Within r2SCAN with spin–orbit coupling, Pb$_{2}$Ti$_{3}$O$_{8}$ (space group #12) is found to have a undoped conductivity over relaxation time (best conducting, 900 K) of 0.00011 ×10¹⁸ per Ω m s, a undoped conductivity over relaxation time (second, 900 K) of 5.3e-05 ×10¹⁸ per Ω m s and a undoped conductivity over relaxation time (third, 900 K) of 4.4e-05 ×10¹⁸ per Ω m s.
Cu$_{2}$ZnSnSeS$_{3}$ (space group #1) was studied in HSE06 with spin–orbit coupling, where its undoped conductivity over relaxation time (best conducting, 600 K) equals 6.1e-05 ×10¹⁸ per Ω m s, its undoped conductivity over relaxation time (best conducting, 900 K) equals 0.0050 ×10¹⁸ per Ω m s, its undoped conductivity over relaxation time (second, 600 K) equals 5.4e-05 ×10¹⁸ per Ω m s, its undoped conductivity over relaxation time (second, 900 K) equals 0.0046 ×10¹⁸ per Ω m s, its undoped conductivity over relaxation time (third, 600 K) equals 5.1e-05 ×10¹⁸ per Ω m s and its undoped conductivity over relaxation time (third, 900 K) equals 0.0043 ×10¹⁸ per Ω m s.
As2Se3 (space group R-3m) was studied in r2SCAN with spin–orbit coupling (remark: The undoped crystal's own electrons and holes change the coefficient by 10 μV/K or more up to 10¹⁸ per cm³ at 600 K and up to 10¹⁹ at 900 K, and the second set's often at heavier doping and lower temperature too. Those values, of which some even have their sign reversed, hang on the gap, and on giving electrons and holes the same relaxation time. r2SCAN usually makes a gap too narrow. HSE06 gives these bands a gap of 0.74 eV), where its undoped conductivity over relaxation time (300 K) equals 0.00012 ×10¹⁸ per Ω m s, its undoped conductivity over relaxation time (600 K) equals 0.061 ×10¹⁸ per Ω m s and its undoped conductivity over relaxation time (900 K) equals 0.67 ×10¹⁸ per Ω m s.
Within r2SCAN with spin–orbit coupling, Bi$_{2}$Te$_{3}$ (space group #42) (remark: The undoped crystal's own electrons and holes change the coefficient by 10 μV/K or more up to 10¹⁹ per cm³ at 300 K, up to 10²⁰ at 600 K and up to 10²⁰ at 900 K, and the second set's often at heavier doping and lower temperature too. Those values, of which some even have their sign reversed, hang on the gap, and on giving electrons and holes the same relaxation time. r2SCAN usually makes a gap too narrow. HSE06 gives these bands a gap of 0.18 eV) is found to have a undoped conductivity over relaxation time (300 K) of 0.19 ×10¹⁸ per Ω m s, a undoped conductivity over relaxation time (600 K) of 1.9 ×10¹⁸ per Ω m s and a undoped conductivity over relaxation time (900 K) of 4.8 ×10¹⁸ per Ω m s.
Within HSE06 with spin–orbit coupling, Ag$_{6}$GeO$_{4}$(SO$_{4}$) (space group #141) is found to have a undoped conductivity over relaxation time (a, 600 K) of 0.0020 ×10¹⁸ per Ω m s, a undoped conductivity over relaxation time (a, 900 K) of 0.044 ×10¹⁸ per Ω m s, a undoped conductivity over relaxation time (c, 600 K) of 0.0023 ×10¹⁸ per Ω m s and a undoped conductivity over relaxation time (c, 900 K) of 0.053 ×10¹⁸ per Ω m s.
Ba$_{2}$ZnAsN (space group #11) was studied in r2SCAN with spin–orbit coupling (remark: The undoped crystal's own electrons and holes change the coefficient by 10 μV/K or more up to 10¹⁸ per cm³ at 900 K, and the second set's often at heavier doping and lower temperature too. Those values hang on the gap, and on giving electrons and holes the same relaxation time. r2SCAN usually makes a gap too narrow. HSE06 gives these bands a gap of 1.31 eV), where its undoped conductivity over relaxation time (600 K) equals 0.0028 ×10¹⁸ per Ω m s and its undoped conductivity over relaxation time (900 K) equals 0.080 ×10¹⁸ per Ω m s.
Within HSE06 with spin–orbit coupling, AgBi2InS5 (space group Cmc21) is found to have a undoped conductivity over relaxation time (900 K) of 0.00057 ×10¹⁸ per Ω m s.
Within r2SCAN with spin–orbit coupling, ZnInGaTe$_{2}$Se$_{2}$ (space group #1) is found to have a undoped conductivity over relaxation time (900 K) of 0.00089 ×10¹⁸ per Ω m s.